* Sc6MnTeSe (#189): hybrid DFT (HSE06) density of states within about 0.4 eV of the Fermi level 0.517 states/eV per atom, spin polarisation near the Fermi level 19.69 %, largest spin moment on one atom 3.754 μB
* Sr4In2Zn6Sn3Ge5 (#42), ε_biax = +1.5% in the (001) plane, all other strains zero: hybrid DFT (HSE06) density of states within about 0.4 eV of the Fermi level 0.175 states/eV per atom, energy relative to the unstrained cell 4.188 meV/atom, mean in-plane stress, positive in tension 1.804 GPa
* MnF3 (manganese(III) fluoride) (#221), nonmagnetic calculation: OFR2 density of states within about 0.4 eV of the Fermi level 1.275 states/eV per atom
* V2Ta3Nb2C7 (#160): DFT (r2SCAN) density of states within about 0.4 eV of the Fermi level 0.384 states/eV per atom